Computed values

| Compound | Case | Theory | Remark | Result |
|---|---|---|---|---|
| amorphous SiO2 surface bearing 4.1 OH groups per nm² | reaction O-H* + MoO2Cl2 → O-MoO2Cl* + HCl at a full inhibitor layer of CF3COOH (bound by CF3COOH + OH* → C2O2F3* + H2O; 3.4 per nm²), less one molecule per cell,, 10 Pa gas pressure, 1.45 nm² cell | transition-state theory on r2SCAN+rVV10 | not checked against measurements; one patch of a glass that a learned potential made; the slab has a lower form; with estimated vibrations | log10(net TOF / s⁻¹) at 250 °C, without competing reactions -3.3; log10(net TOF / s⁻¹) at 400 °C, without competing reactions -2.8; log10(net TOF / s⁻¹) at 550 °C, without competing reactions -2.5 |
| bare cobalt(0001) | reaction [C2H3O2]* + HfCl4 → Cl* + [C2H3O2]HfCl3* at a full inhibitor layer of acetic acid (bound by AcOH → C2H3O2* + ½ H2; 6.8 per nm²), less one molecule per cell,, 10 Pa gas pressure, 1.47 nm² cell | transition-state theory on rev-vdW-DF2//r2SCAN+rVV10 | not checked against measurements; from a constrained structure, not a true saddle; the product can fall back, so it assumes a further step that takes 1 s; with estimated vibrations | log10(net TOF / s⁻¹) at 150 °C, without competing reactions -1.8; log10(net TOF / s⁻¹) at 250 °C, without competing reactions -1.5; log10(net TOF / s⁻¹) at 350 °C, without competing reactions -1.2 |
| bare Cu(111) | reaction SiH4 → SiH3* + H*, 0.88 nm² cell, gas at 10 Pa | transition-state theory on rev-vdW-DF2//r2SCAN+rVV10 | this method missed its lab check on sticking probabilities; assumes that the H is carried off; the saddle may be that of another motion | log10(net TOF / s⁻¹) at 150 °C, without competing reactions 4.3; log10(net TOF / s⁻¹) at 250 °C, without competing reactions 3.9; log10(net TOF / s⁻¹) at 350 °C, without competing reactions 3.7; log10(net TOF / s⁻¹) at 450 °C, without competing reactions 3.5 |
| amorphous Al2O3 surface bearing 7.2 OH groups per nm² | reaction [C6H6N]* + Ru(EtCp)2 → EtCp* + [C6H6N]Ru(EtCp) (Ru(EtCp)2 = bis(ethylcyclopentadienyl)ruthenium) at a full inhibitor layer of aniline (bound by aniline + OH* → C6H6N* + H2O; 4.5 per nm²), 10 Pa gas pressure, 1.11 nm² cell | transition-state theory on r2SCAN+rVV10 | not checked against measurements; a surface atom is drawn up, over an unknown barrier; an inhibitor lifts off the surface, over an unknown barrier; from a constrained structure, not a true saddle; one patch of a glass that a learned potential made; the final products' energy is unknown; the slab has a lower form; with estimated vibrations | log10(net TOF / s⁻¹) at 150 °C, without competing reactions -68.2; log10(net TOF / s⁻¹) at 250 °C, without competing reactions -55.6; log10(net TOF / s⁻¹) at 350 °C, without competing reactions -47.1 |